When the band of the rock of CH3 bonded to N (mixed with the antisymmetric deformation of CH3 bonded to N; the 2nd highest in wavenumber of 4 such; one mode per cell) at the reacting site after the step O-H* + SiMe2(NMe2)2 → O-SiMe(NMe2)2* + CH4 on (101) surface of α-cristobalite SiO2 with 4.9 Q³ silanols/nm² (1.6 nm² per periodic cell) is calculated with rev-vdW-DF2 (remark: not checked against measurements; the product may have lower forms), the infrared band strength per cell for out-of-plane polarisation is 0.4 km/mol.
We ran rev-vdW-DF2 on the band of the C-C stretch of CH bonded to two C and Ru (mixed with the bend of CH bonded to two C and Ru; the 3rd highest in wavenumber of 3 such; 2 modes per cell) at the reacting site after the step Si-H* + Ru(EtCp)(dmpd) → Si-Ru(EtCp)* + Hdmpd (dmpd = 2,4-dimethylpentadienyl) on hydrogen-terminated silicon (100)-(2×1) with one hydrogen atom at each end of every dimer (1.2 nm² per periodic cell) (remark: not checked against measurements; the product may have lower forms) and found that its infrared band strength per cell for out-of-plane polarisation is 1.0 km/mol.
When the band of the rock of NH2 bonded to two Si (one mode per cell) at the reacting site after the step N-H* + MoCl5 → N-MoCl4* + HCl on β-phase Si3N4 (0001) surface with areal densities of 6.0 NH2/nm² and 6.0 NH/nm² (1.5 nm² per periodic cell) is calculated with r2SCAN+rVV10 (remark: not checked against measurements; other bonds also changed, which the equation doesn't show; the product may have lower forms; less sure, as it couples to atoms that were held), the infrared band strength per cell for out-of-plane polarisation is 6.2 km/mol.
We ran r2SCAN+rVV10 on the band of the Hf-O stretch of OH bonded to three Hf (the lower in wavenumber of 2 such; one mode per cell) at the reacting site before the step O-H* + O-HfCl3* → (O)2HfCl2* + HCl (earlier: HfCl4 binds at O-H and loses Cl as HCl; one surface proton had also moved) on hydroxylated monoclinic HfO2(001), with 7.6 bridging OH per nm² (1.1 nm² cell) (remark: not checked against measurements; less sure, as it couples to atoms that were held) and found that its infrared band strength per cell for out-of-plane polarisation is 7.1 km/mol.
When the band of the bend of OH bonded to two Zn (mixed with the twist of SiH2 bonded to two O; one mode per cell) at the reacting site after the step O-H* + O-SiH2(NHtBu)* → (O)2SiH2* + tBuNH2 (earlier: SiH2(NHtBu)2 binds at O-H and loses NHtBu as tBuNH2) on a-InGaZnO4 with 6.9 surface OH sites per nm² (1.2 nm² per periodic cell) is calculated with GGA-PBEsol (remark: not checked against measurements; one small patch, and a learned potential made the glass; the product may have lower forms; rough, from few k-points), the integrated IR absorption intensity per cell, summed over both in-plane polarisations is 200 km/mol.
We ran r2SCAN+rVV10 on the band of the C-C stretch of CH3 bonded to C (2 modes per cell) at the reacting site after the step ZnEt2 → ZnEt* + Et* on clean (110) surface of molybdenum (1.1 nm² per periodic cell) (remark: not checked against measurements; the product may have lower forms) and found that its infrared band strength per cell for out-of-plane polarisation is 0.4 km/mol.